Simulation summary

When B20 PtAl in P213 is calculated with DFT (PBEsol) (remark: doubtful), the average DOS within approximately ±0.4 eV of the Fermi level is 0.162 states/eV per atom.

When a 2D slab of CuSnO2 in P4mm, tetragonal (3 layers) is calculated with PBE+U (remark: doubtful), the average DOS within approximately ±0.2 eV of the Fermi level is 0.403 states/eV per atom.

When calcium ruthenium trioxide in I4/mcm, tetragonal is calculated with DFT (r2SCAN), the average DOS within approximately ±0.4 eV of the Fermi level is 0.399 states/eV per atom, the DOS spin polarization near EF is -62.15 % and the highest spin moment of any atom is 1.053 Bohr magnetons.

We ran PET-OMat-S+D3(BJ) (machine-learned potential) on In3Ga3Se2Te4 in Cm, monoclinic and found that its formation energy is -0.34 eV per atom.

When a (101)-oriented dizirconium silicide surface in I4/mcm, tetragonal (8.2 Å film) is calculated with DFT (PBEsol), the E_vac − EF is 3.40 eV.

We ran HSE06@PBE on the (010) surface of Al4As3F3 in Cm (4.0 Å film) and found that its theoretical bandgap energy is 3.12 eV.

When a (010)-oriented β-tungsten diphosphide surface (11.1 Å film) is calculated with DFT (PBEsol), the mean nearest-neighbour distance is 2.274 Å, the film thickness (nucleus to nucleus) is 10.16 Å and the shortest nearest-neighbor distance is 2.145 Å.

When a (10-11)-oriented silver surface in R-3m, rhombohedral (4.9 Å film) is calculated with DFT (r2SCAN), the E_vac − EF is 4.51 eV. In the lab, Ag (Fm-3m) shows a work function of 4.7 eV (mean of literature values).